Relaxed structures from a DFT study of SiH3N(CH3)2 adsorbed on Ni-terminated δ-Ni2Si(100) (axes b < a < c) precovered with 5.7 CO per nm²

They can include metastable forms and reference structures, such as a clean host or a free molecule. Learned potentials proposed many of the starting structures, and made any amorphous part.

A slab (C8H9NNi48O6Si25), relaxed in rev-vdW-DF2 with the first 32 atoms held:
97
Lattice="10.2355 0 0 -0.551 10.2207 0 0 0 25" pbc="T T F"
Ni 0.311 1.679 6
Ni 7.85 4.234 6
Ni 5.154 6.789 6
Ni 2.457 9.344 6
Ni 4.737 0.949 6.646
Ni 2.041 3.504 6.646
Ni 9.58 6.059 6.646
Ni 6.883 8.614 6.646
Si 9.008 0.055 6.872
Si 6.311 2.61 6.872
Si 3.615 5.165 6.872
Si 0.918 7.72 6.872
Si 2.542 1.332 7.232
Si -0.155 3.887 7.232
Si 7.384 6.443 7.232
Si 4.687 8.998 7.232
Ni 8.507 2.226 7.459
Ni 5.81 4.782 7.459
Ni 3.114 7.337 7.459
Ni 0.417 9.892 7.459
Ni 6.777 0.401 8.104
Ni 4.081 2.956 8.104
Ni 1.384 5.511 8.104
Ni 8.923 8.067 8.104
Ni 0.762 2.154 8.508
Ni 8.3 4.709 8.508
Ni 5.604 7.264 8.508
Ni 2.907 9.819 8.508
Ni 9.268 0.329 9.154
Ni 6.571 2.884 9.154
Ni 3.874 5.439 9.154
Ni 1.178 7.994 9.154
Si 5 1.232 9.298
Si 2.311 3.784 9.306
Si 9.847 6.342 9.297
Si 7.151 8.896 9.295
Si 8.753 2.483 9.74
Si 6.054 5.042 9.737
Si 3.357 7.592 9.744
Si 0.658 10.147 9.739
Ni 2.782 1.589 9.897
Ni 0.1 4.15 9.886
Ni 7.63 6.703 9.891
Ni 4.934 9.262 9.886
Ni 7.25 0.889 10.648
Ni 4.543 3.457 10.623
Ni 1.859 6.004 10.659
Ni 9.39 8.565 10.653
Ni 0.244 1.598 11.081
Ni 7.771 4.15 11.097
Ni 5.067 6.69 11.119
Ni 2.376 9.27 11.086
Ni 4.66 0.876 11.497
Ni 1.98 3.431 11.512
Ni 9.497 5.983 11.489
Ni 6.807 8.532 11.487
Si 6.203 2.496 12.092
Si 10.004 3.798 12.141
Si 0.801 7.6 12.125
Si 4.603 8.909 12.145
Si 8.34 10.155 12.134
Si 2.476 1.265 12.184
Si 3.51 5.047 12.165
Si 7.286 6.344 12.162
Ni 8.453 2.163 12.601
Ni 5.754 4.707 12.636
Ni 3.047 7.28 12.613
Ni 0.359 9.835 12.601
Ni 6.645 0.266 12.967
Ni 3.998 2.862 12.967
Ni 1.248 5.379 12.976
Ni 8.786 7.93 12.97
H 6.214 5.026 14.098
C 8.77 2.293 14.338
C 3.046 7.628 14.349
C 0.533 10.07 14.345
H 3.876 2.63 14.513
Si 5.14 3.796 14.705
C 0.856 5.284 14.697
C 8.542 7.725 14.707
C 5.899 10.202 14.701
H 6.186 2.925 15.332
O 1.185 0.008 15.481
O 9.024 2.344 15.46
O 2.972 7.919 15.461
O 0.537 5.244 15.803
H 5.732 6.41 15.754
O 8.352 7.582 15.834
O 5.763 9.975 15.822
N 4.356 4.805 15.88
H 2.821 3.419 16.331
C 5.162 5.851 16.511
C 3.456 4.16 16.836
H 4.502 6.563 17.03
H 2.799 4.916 17.294
H 5.879 5.447 17.253
H 4.004 3.647 17.651

A slab (C8H9NNi48O6Si25), relaxed in rev-vdW-DF2 with the first 32 atoms held:
97
Lattice="10.2355 0 0 -0.551 10.2207 0 0 0 25" pbc="T T F"
Ni 0.311 1.679 6
Ni 7.85 4.234 6
Ni 5.154 6.789 6
Ni 2.457 9.344 6
Ni 4.737 0.949 6.646
Ni 2.041 3.504 6.646
Ni 9.58 6.059 6.646
Ni 6.883 8.614 6.646
Si 9.008 0.055 6.872
Si 6.311 2.61 6.872
Si 3.615 5.165 6.872
Si 0.918 7.72 6.872
Si 2.542 1.332 7.232
Si -0.155 3.887 7.232
Si 7.384 6.443 7.232
Si 4.687 8.998 7.232
Ni 8.507 2.226 7.459
Ni 5.81 4.782 7.459
Ni 3.114 7.337 7.459
Ni 0.417 9.892 7.459
Ni 6.777 0.401 8.104
Ni 4.081 2.956 8.104
Ni 1.384 5.511 8.104
Ni 8.923 8.067 8.104
Ni 0.762 2.154 8.508
Ni 8.3 4.709 8.508
Ni 5.604 7.264 8.508
Ni 2.907 9.819 8.508
Ni 9.268 0.329 9.154
Ni 6.571 2.884 9.154
Ni 3.874 5.439 9.154
Ni 1.178 7.994 9.154
Si 5.005 1.23 9.296
Si 2.303 3.787 9.298
Si 9.85 6.339 9.306
Si 7.15 8.897 9.297
Si 8.748 2.482 9.739
Si 6.057 5.038 9.74
Si 3.358 7.597 9.738
Si 0.661 10.148 9.744
Ni 2.788 1.597 9.887
Ni 0.086 4.144 9.897
Ni 7.639 6.706 9.886
Ni 4.934 9.259 9.891
Ni 4.554 3.444 10.648
Ni 1.847 6.012 10.623
Ni 7.245 0.9 10.653
Ni 9.398 8.56 10.658
Ni 0.232 1.606 11.086
Ni 7.784 4.155 11.081
Ni 5.077 6.706 11.095
Ni 2.371 9.247 11.119
Ni 4.663 0.867 11.488
Ni 1.964 3.433 11.499
Ni 9.52 5.987 11.512
Ni 6.802 8.539 11.489
Si 2.458 1.244 12.146
Si 6.195 2.49 12.134
Si 3.507 5.051 12.092
Si 7.309 6.354 12.14
Si 8.341 10.157 12.124
Si 10.016 3.823 12.185
Si 0.814 7.604 12.163
Si 4.591 8.901 12.162
Ni 8.45 2.172 12.6
Ni 5.757 4.719 12.6
Ni 3.059 7.263 12.63
Ni 0.35 9.837 12.612
Ni 6.643 0.266 12.971
Ni 3.949 2.823 12.968
Ni 1.302 5.421 12.969
Ni 8.788 7.934 12.976
H 3.532 7.58 14.088
C 8.626 2.413 14.344
C 6.073 4.85 14.338
C 0.34 10.185 14.348
H 1.176 5.204 14.518
C 6.413 0.061 14.71
C 3.754 2.537 14.702
Si 2.448 6.361 14.703
C 8.403 7.828 14.698
H 3.487 5.485 15.333
O 0.808 0.256 15.46
O 8.727 2.577 15.479
O 6.326 4.9 15.46
H 3.047 8.996 15.707
O 3.618 2.309 15.823
O 8.089 7.778 15.805
O 5.686 10.139 15.839
N 1.679 7.388 15.872
H 0.151 6.006 16.361
C 2.492 8.442 16.479
C 0.79 6.757 16.848
H 1.839 9.157 17.003
H 3.224 8.048 17.212
H 0.136 7.519 17.301
H 1.348 6.257 17.665

A slab (C8H9NNi48O6Si25), relaxed in rev-vdW-DF2 with the first 32 atoms held:
97
Lattice="10.2355 0 0 -0.551 10.2207 0 0 0 25" pbc="T T F"
Ni 0.311 1.679 6
Ni 7.85 4.234 6
Ni 5.154 6.789 6
Ni 2.457 9.344 6
Ni 4.737 0.949 6.646
Ni 2.041 3.504 6.646
Ni 9.58 6.059 6.646
Ni 6.883 8.614 6.646
Si 9.008 0.055 6.872
Si 6.311 2.61 6.872
Si 3.615 5.165 6.872
Si 0.918 7.72 6.872
Si 2.542 1.332 7.232
Si -0.155 3.887 7.232
Si 7.384 6.443 7.232
Si 4.687 8.998 7.232
Ni 8.507 2.226 7.459
Ni 5.81 4.782 7.459
Ni 3.114 7.337 7.459
Ni 0.417 9.892 7.459
Ni 6.777 0.401 8.104
Ni 4.081 2.956 8.104
Ni 1.384 5.511 8.104
Ni 8.923 8.067 8.104
Ni 0.762 2.154 8.508
Ni 8.3 4.709 8.508
Ni 5.604 7.264 8.508
Ni 2.907 9.819 8.508
Ni 9.268 0.329 9.154
Ni 6.571 2.884 9.154
Ni 3.874 5.439 9.154
Ni 1.178 7.994 9.154
Si 5.006 1.236 9.303
Si 2.313 3.788 9.303
Si 9.846 6.34 9.292
Si 7.149 8.895 9.292
Si 8.744 2.487 9.744
Si 6.055 5.04 9.73
Si 3.361 7.587 9.744
Si 0.662 10.151 9.733
Ni 2.796 1.6 9.886
Ni 0.095 4.148 9.882
Ni 7.622 6.694 9.89
Ni 4.934 9.261 9.882
Ni 9.382 8.551 10.625
Ni 7.235 0.898 10.656
Ni 4.575 3.478 10.678
Ni 1.855 5.995 10.656
Ni 0.251 1.608 11.062
Ni 2.389 9.28 11.062
Ni 7.718 4.106 11.165
Ni 5.033 6.651 11.165
Ni 4.671 0.876 11.498
Ni 1.972 3.434 11.498
Ni 9.476 5.964 11.48
Ni 6.793 8.505 11.48
Si 9.976 3.785 12.135
Si 0.774 7.594 12.082
Si 4.591 8.888 12.136
Si 8.338 10.125 12.082
Si 2.479 1.266 12.153
Si 6.194 2.485 12.19
Si 3.496 5.041 12.189
Si 7.263 6.315 12.154
Ni 8.469 2.11 12.611
Ni 2.999 7.293 12.612
Ni 0.367 9.839 12.556
Ni 5.729 4.696 12.776
Ni 6.641 0.231 12.972
Ni 3.97 2.84 12.994
Ni 1.221 5.366 12.972
Ni 8.791 7.927 12.954
C 8.916 1.951 14.313
H 3.447 2.289 14.299
C 2.815 7.729 14.314
C 0.637 10.124 14.281
C 0.91 5.128 14.693
C 8.745 7.877 14.72
C 5.869 10.129 14.693
N 5.961 4.941 14.783
H 8.061 5.273 14.822
H 6.185 7.055 14.823
Si 4.702 3.614 14.969
H 7.544 3.58 15.011
H 4.52 6.452 15.007
C 7.308 4.61 15.275
C 5.56 6.269 15.275
O 1.377 0.103 15.399
O 9.229 1.802 15.414
O 2.648 8.033 15.414
H 5.438 2.605 15.789
H 3.654 4.296 15.787
O 0.658 4.96 15.805
O 5.715 9.869 15.806
O 8.74 7.872 15.873
H 7.352 4.717 16.374
H 5.661 6.318 16.373

A slab (C8H9NNi48O6Si25), relaxed in rev-vdW-DF2 with the first 32 atoms held:
97
Lattice="10.2355 0 0 -0.551 10.2207 0 0 0 25" pbc="T T F"
Ni 0.311 1.679 6
Ni 7.85 4.234 6
Ni 5.154 6.789 6
Ni 2.457 9.344 6
Ni 4.737 0.949 6.646
Ni 2.041 3.504 6.646
Ni 9.58 6.059 6.646
Ni 6.883 8.614 6.646
Si 9.008 0.055 6.872
Si 6.311 2.61 6.872
Si 3.615 5.165 6.872
Si 0.918 7.72 6.872
Si 2.542 1.332 7.232
Si -0.155 3.887 7.232
Si 7.384 6.443 7.232
Si 4.687 8.998 7.232
Ni 8.507 2.226 7.459
Ni 5.81 4.782 7.459
Ni 3.114 7.337 7.459
Ni 0.417 9.892 7.459
Ni 6.777 0.401 8.104
Ni 4.081 2.956 8.104
Ni 1.384 5.511 8.104
Ni 8.923 8.067 8.104
Ni 0.762 2.154 8.508
Ni 8.3 4.709 8.508
Ni 5.604 7.264 8.508
Ni 2.907 9.819 8.508
Ni 9.268 0.329 9.154
Ni 6.571 2.884 9.154
Ni 3.874 5.439 9.154
Ni 1.178 7.994 9.154
Si 5.005 1.23 9.296
Si 2.303 3.787 9.299
Si 9.85 6.339 9.305
Si 7.15 8.897 9.297
Si 8.748 2.482 9.739
Si 6.057 5.038 9.739
Si 3.358 7.597 9.739
Si 0.661 10.148 9.744
Ni 2.788 1.597 9.887
Ni 0.086 4.144 9.897
Ni 7.639 6.706 9.886
Ni 4.934 9.259 9.89
Ni 4.554 3.444 10.648
Ni 1.847 6.012 10.622
Ni 7.245 0.9 10.653
Ni 9.398 8.56 10.658
Ni 0.232 1.607 11.085
Ni 7.784 4.156 11.08
Ni 5.079 6.707 11.093
Ni 2.371 9.249 11.119
Ni 4.664 0.867 11.488
Ni 1.964 3.433 11.5
Ni 9.521 5.987 11.511
Ni 6.803 8.539 11.489
Si 2.459 1.245 12.147
Si 6.195 2.49 12.134
Si 3.508 5.051 12.091
Si 7.31 6.355 12.14
Si 8.341 10.158 12.123
Si 10.018 3.824 12.186
Si 0.815 7.605 12.163
Si 4.592 8.902 12.161
Ni 8.451 2.173 12.599
Ni 5.758 4.72 12.599
Ni 3.061 7.263 12.626
Ni 0.35 9.838 12.612
Ni 6.645 0.266 12.971
Ni 3.95 2.823 12.968
Ni 1.303 5.423 12.971
Ni 8.79 7.935 12.976
H 3.547 7.579 14.078
C 8.623 2.419 14.342
C 6.071 4.852 14.337
C 0.329 10.19 14.347
H 1.176 5.218 14.522
C 6.424 0.055 14.711
C 3.758 2.536 14.702
Si 2.453 6.368 14.7
C 8.42 7.816 14.7
H 3.486 5.487 15.334
O 0.788 0.265 15.456
O 8.721 2.586 15.477
O 6.323 4.903 15.46
H 3.034 9.036 15.645
O 3.623 2.306 15.823
O 8.12 7.756 15.81
O 5.707 10.128 15.841
N 1.696 7.41 15.865
H 0.199 6.015 16.407
C 2.51 8.483 16.438
C 0.835 6.785 16.868
H 1.86 9.194 16.971
H 3.267 8.11 17.157
H 0.177 7.545 17.318
H 1.415 6.309 17.685

A slab (C8H9NNi48O6Si25), relaxed in rev-vdW-DF2 with the first 32 atoms held:
97
Lattice="10.2355 0 0 -0.551 10.2207 0 0 0 25" pbc="T T F"
Ni 0.311 1.679 6
Ni 7.85 4.234 6
Ni 5.154 6.789 6
Ni 2.457 9.344 6
Ni 4.737 0.949 6.646
Ni 2.041 3.504 6.646
Ni 9.58 6.059 6.646
Ni 6.883 8.614 6.646
Si 9.008 0.055 6.872
Si 6.311 2.61 6.872
Si 3.615 5.165 6.872
Si 0.918 7.72 6.872
Si 2.542 1.332 7.232
Si -0.155 3.887 7.232
Si 7.384 6.443 7.232
Si 4.687 8.998 7.232
Ni 8.507 2.226 7.459
Ni 5.81 4.782 7.459
Ni 3.114 7.337 7.459
Ni 0.417 9.892 7.459
Ni 6.777 0.401 8.104
Ni 4.081 2.956 8.104
Ni 1.384 5.511 8.104
Ni 8.923 8.067 8.104
Ni 0.762 2.154 8.508
Ni 8.3 4.709 8.508
Ni 5.604 7.264 8.508
Ni 2.907 9.819 8.508
Ni 9.268 0.329 9.154
Ni 6.571 2.884 9.154
Ni 3.874 5.439 9.154
Ni 1.178 7.994 9.154
Si 5 1.221 9.306
Si 2.305 3.784 9.312
Si 9.845 6.337 9.309
Si 7.14 8.891 9.299
Si 6.058 5.045 9.725
Si 0.668 10.156 9.722
Si 8.728 2.46 9.789
Si 3.327 7.562 9.812
Ni 2.803 1.605 9.902
Ni 0.072 4.126 9.898
Ni 7.642 6.716 9.899
Ni 4.902 9.223 9.91
Ni 7.165 0.811 10.549
Ni 1.776 5.924 10.578
Ni 4.566 3.483 10.668
Ni 9.423 8.582 10.665
Ni 0.351 1.641 11.04
Ni 7.811 4.272 11.039
Ni 5.183 6.711 11.09
Ni 2.373 9.37 11.091
Ni 4.705 0.894 11.514
Ni 2.008 3.474 11.521
Ni 9.548 6.023 11.516
Ni 6.84 8.579 11.507
Si 6.239 2.525 12.113
Si 8.381 10.2 12.108
Si 2.513 1.292 12.181
Ni 8.48 2.199 12.189
Si -0.183 3.857 12.211
Si 3.553 5.083 12.21
Si 7.344 6.414 12.181
Ni 3.08 7.303 12.233
Si 0.838 7.655 12.192
Si 4.663 8.958 12.236
Ni 5.827 4.743 12.636
Ni 0.381 9.907 12.647
Ni 6.755 0.371 12.948
Ni 4.004 2.861 12.999
Ni 1.339 5.469 12.97
Ni 8.836 7.984 12.994
C 0.806 0.22 14.331
C 6.344 4.686 14.328
C 6.815 0.371 14.713
C 3.83 2.668 14.749
C 1.201 5.384 14.732
C 8.712 7.792 14.75
H 5.687 7.585 14.976
H 2.472 8.112 15.071
O 0.634 0.623 15.397
O 6.739 4.574 15.404
H 2.865 9.818 15.411
H 4.037 6.004 15.664
O 6.889 0.385 15.862
O 3.712 2.536 15.886
O 1.092 5.333 15.875
O 8.663 7.668 15.893
C 2.664 8.833 15.883
Si 4.839 7.169 16.152
H 1.74 8.933 16.481
N 3.766 8.393 16.711
H 5.736 6.795 17.28
H 4.797 0.054 17.583
C 4.011 9.233 17.871
H 4.853 8.843 18.457
H 3.118 9.258 18.521

A slab (C8H9NNi48O6Si25), relaxed in rev-vdW-DF2 with the first 32 atoms held:
97
Lattice="10.2355 0 0 -0.551 10.2207 0 0 0 25" pbc="T T F"
Ni 0.311 1.679 6
Ni 7.85 4.234 6
Ni 5.154 6.789 6
Ni 2.457 9.344 6
Ni 4.737 0.949 6.646
Ni 2.041 3.504 6.646
Ni 9.58 6.059 6.646
Ni 6.883 8.614 6.646
Si 9.008 0.055 6.872
Si 6.311 2.61 6.872
Si 3.615 5.165 6.872
Si 0.918 7.72 6.872
Si 2.542 1.332 7.232
Si -0.155 3.887 7.232
Si 7.384 6.443 7.232
Si 4.687 8.998 7.232
Ni 8.507 2.226 7.459
Ni 5.81 4.782 7.459
Ni 3.114 7.337 7.459
Ni 0.417 9.892 7.459
Ni 6.777 0.401 8.104
Ni 4.081 2.956 8.104
Ni 1.384 5.511 8.104
Ni 8.923 8.067 8.104
Ni 0.762 2.154 8.508
Ni 8.3 4.709 8.508
Ni 5.604 7.264 8.508
Ni 2.907 9.819 8.508
Ni 9.268 0.329 9.154
Ni 6.571 2.884 9.154
Ni 3.874 5.439 9.154
Ni 1.178 7.994 9.154
Si 5.008 1.231 9.312
Si 2.299 3.786 9.308
Si 9.842 6.332 9.283
Si 7.147 8.9 9.308
Si 8.759 2.495 9.673
Si 3.371 7.599 9.719
Si 6.067 5.018 9.769
Si 0.639 10.152 9.796
Ni 2.798 1.595 9.899
Ni 0.084 4.145 9.913
Ni 7.61 6.69 9.881
Ni 4.95 9.278 9.879
Ni 4.515 3.46 10.638
Ni 1.857 6.017 10.613
Ni 9.3 8.483 10.553
Ni 7.324 0.947 10.748
Ni 0.149 1.703 11.122
Ni 5.109 6.742 11.056
Ni 2.487 9.295 11.061
Ni 7.83 4.03 11.184
Ni 4.735 0.9 11.542
Ni 1.95 3.453 11.517
Ni 9.504 6.005 11.482
Ni 6.816 8.592 11.53
Si 6.213 2.57 12.059
Si 3.503 5.071 12.094
Si 0.836 7.634 12.064
Si 4.607 8.917 12.119
Si 8.401 10.167 12.146
Si 2.48 1.279 12.168
Si 10.005 3.889 12.216
Si 7.337 6.401 12.161
Ni 0.387 9.837 12.205
Ni 5.757 4.786 12.587
Ni 3.081 7.285 12.606
Ni 8.88 7.978 12.94
Ni 8.516 2.15 13.022
Ni 3.965 2.873 12.969
Ni 1.292 5.487 12.966
Ni 6.684 0.308 13.188
H 3.62 7.627 14.014
C 7.094 1.819 14.287
C 9.729 2.199 14.333
C 6.01 5.071 14.319
H 1.094 5.313 14.492
H 1.852 9.309 14.552
C 5.803 9.493 14.587
C 3.725 2.654 14.707
Si 2.436 6.493 14.685
C 8.775 7.845 14.694
O 0.222 2.16 15.223
O 6.828 2.216 15.361
O 6.195 5.269 15.438
H 3.32 5.559 15.437
O 5.597 8.865 15.529
C 1.699 9.061 15.613
O 3.554 2.477 15.832
N 1.853 7.633 15.834
O 8.678 7.74 15.838
H 0.691 9.407 15.904
H 2.435 9.631 16.212
C 1.598 7.217 17.206
H 1.803 6.144 17.33
H 0.547 7.4 17.487
H 2.245 7.773 17.909

A slab (C8H9NNi48O6Si25), relaxed in rev-vdW-DF2 with the first 32 atoms held:
97
Lattice="10.2355 0 0 -0.551 10.2207 0 0 0 27.5" pbc="T T F"
Ni 0.311 1.679 6
Ni 7.85 4.234 6
Ni 5.154 6.789 6
Ni 2.457 9.344 6
Ni 4.737 0.949 6.646
Ni 2.041 3.504 6.646
Ni 9.58 6.059 6.646
Ni 6.883 8.614 6.646
Si 9.008 0.055 6.872
Si 6.311 2.61 6.872
Si 3.615 5.165 6.872
Si 0.918 7.72 6.872
Si 2.542 1.332 7.232
Si -0.155 3.887 7.232
Si 7.384 6.443 7.232
Si 4.687 8.998 7.232
Ni 8.507 2.226 7.459
Ni 5.81 4.782 7.459
Ni 3.114 7.337 7.459
Ni 0.417 9.892 7.459
Ni 6.777 0.401 8.104
Ni 4.081 2.956 8.104
Ni 1.384 5.511 8.104
Ni 8.923 8.067 8.104
Ni 0.762 2.154 8.508
Ni 8.3 4.709 8.508
Ni 5.604 7.264 8.508
Ni 2.907 9.819 8.508
Ni 9.268 0.329 9.154
Ni 6.571 2.884 9.154
Ni 3.874 5.439 9.154
Ni 1.178 7.994 9.154
Si 5.001 1.223 9.298
Si 2.302 3.784 9.307
Si 9.844 6.335 9.304
Si 7.144 8.893 9.305
Si 6.06 5.045 9.722
Si 0.666 10.155 9.727
Si 8.724 2.456 9.801
Si 3.331 7.565 9.803
Ni 2.801 1.607 9.896
Ni 0.066 4.12 9.903
Ni 7.643 6.717 9.899
Ni 4.907 9.229 9.9
Ni 7.169 0.811 10.567
Ni 1.775 5.923 10.568
Ni 4.573 3.482 10.674
Ni 9.415 8.588 10.669
Ni 0.344 1.624 11.065
Ni 7.789 4.264 11.064
Ni 5.187 6.722 11.072
Ni 2.396 9.372 11.068
Ni 4.705 0.904 11.502
Ni 2.003 3.472 11.514
Ni 9.545 6.018 11.51
Ni 6.837 8.582 11.513
Si 2.505 1.296 12.171
Ni 8.476 2.196 12.216
Si 6.234 2.535 12.158
Si -0.186 3.858 12.221
Si 3.547 5.083 12.176
Si 7.345 6.403 12.175
Ni 3.084 7.304 12.218
Si 0.842 7.646 12.16
Si 4.655 8.967 12.218
Si 8.381 10.196 12.167
Ni 0.401 9.879 12.639
Ni 5.803 4.763 12.659
Ni 6.734 0.368 12.964
Ni 3.995 2.858 13.004
Ni 1.344 5.476 12.967
Ni 8.831 7.976 12.994
C 6.064 4.958 14.4
C 0.701 10.061 14.371
C 6.697 0.365 14.73
C 1.302 5.432 14.735
C 8.615 7.805 14.74
C 3.825 2.659 14.757
O 6.23 5.069 15.534
O 0.917 10.155 15.499
O 6.683 0.385 15.881
O 3.718 2.535 15.896
O 1.285 5.409 15.886
O 8.463 7.701 15.877
H 8.89 2.456 16.588
H 0.294 2.795 17.216
C 9.458 2.779 17.487
H 9.105 0.048 17.559
H 9.154 3.806 17.731
H 0.501 0.497 18.124
C 9.665 0.527 18.388
N 9.234 1.895 18.617
H 8.965 10.141 19.293
H 6.694 2.065 19.568
Si 8.139 2.301 19.898
H 8.306 3.751 20.197
H 8.488 1.448 21.07

A slab (C6Ni48O6Si24), relaxed in rev-vdW-DF2 with the first 32 atoms held:
84
Lattice="10.2355 0 0 -0.551 10.2207 0 0 0 25" pbc="T T F"
Ni 0.311 1.679 6
Ni 7.85 4.234 6
Ni 5.154 6.789 6
Ni 2.457 9.344 6
Ni 4.737 0.949 6.646
Ni 2.041 3.504 6.646
Ni 9.58 6.059 6.646
Ni 6.883 8.614 6.646
Si 9.008 0.055 6.872
Si 6.311 2.61 6.872
Si 3.615 5.165 6.872
Si 0.918 7.72 6.872
Si 2.542 1.332 7.232
Si -0.155 3.887 7.232
Si 7.384 6.443 7.232
Si 4.687 8.998 7.232
Ni 8.507 2.226 7.459
Ni 5.81 4.782 7.459
Ni 3.114 7.337 7.459
Ni 0.417 9.892 7.459
Ni 6.777 0.401 8.104
Ni 4.081 2.956 8.104
Ni 1.384 5.511 8.104
Ni 8.923 8.067 8.104
Ni 0.762 2.154 8.508
Ni 8.3 4.709 8.508
Ni 5.604 7.264 8.508
Ni 2.907 9.819 8.508
Ni 9.268 0.329 9.154
Ni 6.571 2.884 9.154
Ni 3.874 5.439 9.154
Ni 1.178 7.994 9.154
Si 5.004 1.232 9.3
Si 2.301 3.789 9.321
Si 9.85 6.335 9.321
Si 7.152 8.895 9.3
Si 8.739 2.472 9.745
Si 6.062 5.036 9.734
Si 0.657 10.157 9.734
Si 3.345 7.581 9.795
Ni 2.793 1.603 9.895
Ni 0.068 4.122 9.907
Ni 7.641 6.708 9.895
Ni 4.934 9.258 9.892
Ni 1.788 5.938 10.515
Ni 7.248 0.898 10.664
Ni 4.545 3.493 10.677
Ni 9.434 8.56 10.678
Ni 0.236 1.61 11.081
Ni 7.785 4.156 11.08
Ni 5.173 6.712 11.08
Ni 2.378 9.359 11.081
Ni 4.686 0.896 11.497
Ni 1.977 3.437 11.529
Ni 9.517 5.992 11.529
Ni 6.833 8.56 11.497
Si 6.208 2.51 12.141
Si 8.362 10.167 12.142
Si 2.471 1.277 12.163
Si -0.206 3.833 12.209
Si 3.515 5.063 12.21
Si 7.333 6.369 12.163
Ni 3.052 7.272 12.219
Si 0.821 7.616 12.211
Si 4.618 8.924 12.172
Ni 8.459 2.177 12.596
Ni 5.785 4.735 12.633
Ni 0.371 9.865 12.634
Ni 1.313 5.436 12.859
Ni 6.663 0.281 12.986
Ni 3.973 2.834 13.002
Ni 8.807 7.952 13.002
C 8.633 2.373 14.346
C 6.01 4.923 14.379
C 0.538 10.109 14.379
C 6.441 0.045 14.727
C 3.835 2.544 14.744
C 8.527 7.798 14.744
O 1.175 0.051 15.515
O 8.736 2.494 15.486
O 6.16 5.026 15.515
O 3.742 2.341 15.872
O 8.331 7.694 15.873
O 5.735 10.1 15.854
